Computed values

1. orthorhombic copper arsenide (Cu5As) (space group Cmmm, no. 65): DFT (r2SCAN) lowest q = 0 optical phonon frequency ν_opt (minus sign if imaginary) 101.7 1/cm
2. KYO2 (space group P63/mmc): DFT (r2SCAN) lowest q = 0 optical phonon frequency ν_opt (minus sign if imaginary) 53.59 1/cm, mean clamped-ion dielectric constant 3.342, static refractive index n(0) averaged over directions 1.828, signed birefringence (nε − nω) -0.133
3. orthorhombic zirconium tantalum silicide (ZrTaSi) (space group Imma, no. 74): hybrid DFT (HSE06) lowest q = 0 optical phonon frequency ν_opt (minus sign if imaginary) 65.66 1/cm
4. orthorhombic intermetallic Hf4PtZn (space group Cmmm, no. 65): DFT (r2SCAN) lowest q = 0 optical phonon frequency ν_opt (minus sign if imaginary) 53.14 1/cm
5. ZrMoSi (space group P-62m): DFT (PBEsol) lowest q = 0 optical phonon frequency ν_opt (minus sign if imaginary) 118.0 1/cm
6. RhCo2Sn (space group P4/mmm): MACE-MPA-0 (machine-learned potential) lowest q = 0 optical phonon frequency ν_opt (minus sign if imaginary) 65.21 1/cm
7. cubic intermetallic ScRuNiIn (space group F-43m, no. 216): DFT (r2SCAN) lowest q = 0 optical phonon frequency ν_opt (minus sign if imaginary) 169.1 1/cm, electron-phonon mass enhancement parameter λ 0.107, electron MFP at room temperature 20.75 nm
8. monoclinic ordered SrGaAlTe0.5S3.5 (space group Cm, no. 8): DFT (r2SCAN) lowest q = 0 optical phonon frequency ν_opt (minus sign if imaginary) 48.43 1/cm, mean clamped-ion dielectric constant 4.746, static refractive index n(0) averaged over directions 2.179
9. alpha-Ti (space group P63/mmc), +1.2% biaxial strain in the (10-10) plane: GFN1-xTB (tight binding) lowest q = 0 optical phonon frequency ν_opt (minus sign if imaginary) 148.5 1/cm
10. tetragonal intermetallic Mg2LaZn2 (space group I4/mmm, no. 139), ε_biax = -3% in the (110) plane: vdW-DF2 (remark: doubtful: the differences between the cells may be largely numerical noise or rounding) lowest q = 0 optical phonon frequency ν_opt (minus sign if imaginary) 96.22 1/cm
11. tetragonal ordered Mg0.25Cd0.25Zn0.5S (space group P-42m, no. 111), ε_biax = -1% in the (001) plane: PET-OMAD-S (machine-learned potential) lowest q = 0 optical phonon frequency ν_opt (minus sign if imaginary) 66.17 1/cm
12. orthorhombic intermetallic WPd2 (space group Immm, no. 71), ε_biax = +1% in the (001) plane: PET-MAD-S 1.6 (machine-learned potential) lowest q = 0 optical phonon frequency ν_opt (minus sign if imaginary) 112.7 1/cm